Calculated properties

We ran GGA-PBEsol on Zr2FeZn (space group P4/mmm, No. 123) and found that its min. optical phonon freq. at Γ (imag. as negative) is 105.9 1/cm.